Simulation summary

r2SCAN meta-GGA predicts that Mn2CoZn2 [I4/mmm] has a density of 7.45 g/cm³, a cohesive energy of 2.99 eV/atom and a states at Fermi level of 0.23 per eV per atom.
r2SCAN meta-GGA gives KLi2LaAs2 [P-3m1] a density of 3.82 g/cm³, an energy above competing phases of -6 meV/atom and a cohesive energy of 3.38 eV/atom.
r2SCAN+rVV10 predicts that Sc3B5C [P-62m] has a density of 3.86 g/cm³, an energy above competing phases of -12 meV/atom, a cohesive energy of 6.64 eV/atom and a states at Fermi level of 0.26 per eV per atom.
r2SCAN meta-GGA gives Hf3BN [P21/m] a density of 12.91 g/cm³, a cohesive energy of 7.22 eV/atom and a states at Fermi level of 0.484 per eV per atom.
r2SCAN meta-GGA predicts that K3YIr2O9 [P63/mmc] has a density of 5.54 g/cm³ and a cohesive energy of 4.79 eV/atom.
r2SCAN meta-GGA gives MgMn2N3 [P3112] a density of 5.35 g/cm³, an energy above competing phases of 38 meV/atom and a cohesive energy of 4.48 eV/atom.
r2SCAN meta-GGA gives LuAP (LuAlO3) [Cmcm] a density of 8.43 g/cm³, an energy above competing phases of 106 meV/atom and a cohesive energy of 6.77 eV/atom. In the lab, LuAlO3 (perovskite, Pnma) shows a density of 8.3 g/cm³ (single crystal, Ce-activated).
DFT (PBE) gives Li5MnO3 [C2/m] a density of 2.71 g/cm³, an energy above competing phases of 158 meV/atom, a cohesive energy of 3.92 eV/atom and a states at Fermi level of 0.24 per eV per atom.
r2SCAN+rVV10 gives YTeCl [Pmmn] a density of 4.24 g/cm³, an energy above competing phases of 40 meV/atom and a cohesive energy of 4.81 eV/atom.
r2SCAN meta-GGA predicts that HfPtGe [Pnma] has a density of 14.71 g/cm³, an energy above competing phases of 108 meV/atom, a cohesive energy of 6.27 eV/atom and a states at Fermi level of 0.051 per eV per atom.
r2SCAN meta-GGA gives Fe3Sn [Pm-3m] a density of 8.49 g/cm³, an energy above competing phases of 92 meV/atom, a cohesive energy of 4.22 eV/atom and a states at Fermi level of 0.39 per eV per atom.
r2SCAN meta-GGA predicts that RbNaIrO4 [P-1] has a density of 5.36 g/cm³, an energy above competing phases of -8 meV/atom and a cohesive energy of 4.19 eV/atom.
DFT (PBE) predicts that ZrOsP [Pnma] has a density of 11.14 g/cm³, an energy above competing phases of 1 meV/atom, a cohesive energy of 6.98 eV/atom and a states at Fermi level of 0.58 per eV per atom.
r2SCAN meta-GGA predicts that α-SrCN2 [Pnma] has a density of 3.18 g/cm³, an energy above competing phases of -416 meV/atom and a cohesive energy of 5.73 eV/atom.
r2SCAN meta-GGA gives ScFe4Si2 [Pnnm] a density of 5.84 g/cm³, an energy above competing phases of 19 meV/atom, a cohesive energy of 4.96 eV/atom and a states at Fermi level of 0.49 per eV per atom.
r2SCAN+rVV10 gives CsScTe2 [R-3m] a density of 5.07 g/cm³, an energy above competing phases of -34 meV/atom and a cohesive energy of 3.98 eV/atom.
r2SCAN meta-GGA predicts that HfNi4B [P6/mmm] has a density of 10.36 g/cm³, an energy above competing phases of 64 meV/atom, a cohesive energy of 5.63 eV/atom and a states at Fermi level of 0.49 per eV per atom.
r2SCAN meta-GGA predicts that CsKHgTe2 [I-4m2] has a density of 5.14 g/cm³ and a cohesive energy of 2.09 eV/atom.
DFT (PBE) gives yttrium tetraboride (YB4) [P4/mbm] a density of 4.33 g/cm³, an energy above competing phases of -112 meV/atom, a cohesive energy of 6.44 eV/atom and a states at Fermi level of 0.11 per eV per atom. Experiment gives it a density of 4.36 g/cm³ (tetragonal, theoretical (X-ray) density).
r2SCAN meta-GGA gives tetragonal niobyl phosphate a density of 4.00 g/cm³ and a cohesive energy of 6.12 eV/atom.
r2SCAN+rVV10 predicts that RaAg2HgSb2 [P21/m] has a density of 8.68 g/cm³, an energy above competing phases of 41 meV/atom, a cohesive energy of 2.79 eV/atom and a states at Fermi level of 0.25 per eV per atom.
r2SCAN meta-GGA predicts that GdPt4In [F-43m] has a density of 15.89 g/cm³, an energy above competing phases of 2 meV/atom, a cohesive energy of 5.72 eV/atom and a states at Fermi level of 0.55 per eV per atom.
r2SCAN meta-GGA gives Mn3NiZnB4 [Imm2] a density of 6.77 g/cm³, an energy above competing phases of 88 meV/atom, a cohesive energy of 4.81 eV/atom and a states at Fermi level of 0.37 per eV per atom.
DFT (PBE) predicts that calcium chloride (CaCl2) [Pnma] has a density of 2.29 g/cm³, an energy above competing phases of 15 meV/atom and a cohesive energy of 4.02 eV/atom. Experiment gives CaCl2 (Pnnm) a cohesive energy of 4.23 eV per atom. Experiment gives CaCl2 (hydrophilite, Pnnm) a density of 2.15 g/cm³.
r2SCAN meta-GGA predicts that Mo3Be [Cmcm] has a density of 9.06 g/cm³, an energy above competing phases of 39 meV/atom, a cohesive energy of 5.26 eV/atom and a states at Fermi level of 0.36 per eV per atom. In the lab, Mo3Be (Pm-3n) shows a density of 8.425 g/cm³ (X-ray density).
r2SCAN+U gives AgMn2FeO6 [C2/m] a density of 4.76 g/cm³.
r2SCAN+U predicts that CoRuSbO6 [P42nm] has a density of 6.39 g/cm³.
r2SCAN meta-GGA predicts that MnCo4P [Cmcm] has a density of 7.98 g/cm³, a cohesive energy of 4.46 eV/atom and a states at Fermi level of 0.581 per eV per atom.
DFT (PBEsol) predicts that BaNiAs [P63/mmc] has a density of 6.52 g/cm³ and a states at Fermi level of 0.89 per eV per atom.
r2SCAN meta-GGA predicts that CoOsSbO6 [P42nm] has a density of 7.92 g/cm³, an energy above competing phases of 35 meV/atom, a cohesive energy of 4.92 eV/atom and a states at Fermi level of 0.53 per eV per atom.
r2SCAN+rVV10 gives Nb3SeI6 [Cm] a density of 5.98 g/cm³ and a cohesive energy of 3.86 eV/atom.
r2SCAN meta-GGA predicts that YbCuSb [P63/mmc] has a density of 8.89 g/cm³, an energy above competing phases of -24 meV/atom and a cohesive energy of 3.60 eV/atom.